DFT results

At the r²SCAN+rVV10 level, the band of the Ge-O stretch of OH bonded to Ge (mixed with the torsion of OH bonded to Ge; one mode per cell) at the reacting site after the step Ge-O-H* + HfCl4 → Ge-O-HfCl3* + HCl (earlier: GeCl4 binds at O-H and loses Cl as HCl, then H2O replaces the grafted group's Cl with OH, releasing HCl (three times)) on OH-terminated α-cristobalite SiO2(101) with 4.9 single Si-OH groups per nm² (computational cell 1.6 nm² in area) (remark: not checked against measurements; the product may have lower forms; less sure, as it couples to atoms that were held) shows an out-of-plane IR intensity per cell of 6.8 km/mol.
At the DFT-PBEsol level, the band of the symmetric C-H stretch of CH3 bonded to Si (the lower in wavenumber of 2 such; one mode per cell) at the reacting site after the step SiMe3Cl → SiMe3* + Cl* on m-HfO2(-111) surface without adsorbates (computational cell 1.3 nm² in area) (remark: not checked against measurements; the product may have lower forms) shows an out-of-plane IR intensity per cell of 1.3 km/mol.
At the rev-vdW-DF2 level, the band of the O-H stretch of hydrogen-bonded OH bonded to two Al and Ru (one mode per cell) at the reacting site after the step Ru(chd)(CO)3 → Ru(chd)(CO)2* + CO (chd = 1,3-cyclohexadiene) on α-Al2O3(0001) (hydroxylated, bridging OH: 15.3 nm⁻²) (computational cell 1.4 nm² in area) (remark: not checked against measurements; the product may have lower forms) shows an out-of-plane IR intensity per cell of 18 km/mol.
At the DFT-PBEsol level, the band of the scissor of NH2 bonded to Si (one mode per cell) at the reacting site after the step N-Hf(NH2)(NMe2)2* + NH3 → N-Hf(NH2)2(NMe2)* + HNMe2 (earlier: Hf(NMe2)4 binds at N-H and loses NMe2 as HNMe2, then NH3 replaces the grafted group's NMe2 with NH2, releasing HNMe2) on β-Si3N4(0001) with surface densities of 6.0 nm⁻² for NH2 and 6.0 nm⁻² for NH (computational cell 1.5 nm² in area) (remark: not checked against measurements; another conformer than in r2SCAN+rVV10; the product may have lower forms; rough, from few k-points) shows an IIR per cell (in-plane, x + y) of 0.6 km/mol.